Computed values

Compound & System & Theory & Remark & Fraction of the mode's kinetic energy on the defect Be atom that is closer to its nearest N & Squared amplitude of the normalised mass-weighted eigenvector on one N atom at a distance of 1.71 Å from the defect Be & Squared amplitude of the normalised mass-weighted eigenvector on one N atom at a distance of 1.72 Å from the defect Be & Squared amplitude of the normalised mass-weighted eigenvector on one N atom at a distance of 1.70 Å from the defect Be & Inclination to the crystallographic c axis of the motion of whichever defect Be is nearer to its closest N [degrees] \\
\hline
gallium(III) nitride & (Be$_{Ga}$–Be$_{Ga}$) defect complex, charge -1, Cs symmetry, local vibrational mode: the 2nd highest of 9 & DFT-r2SCAN & may lie within the host's longitudinal optical band & 0.44 & 0.11 & 0.11 & 0.06 & 90 \\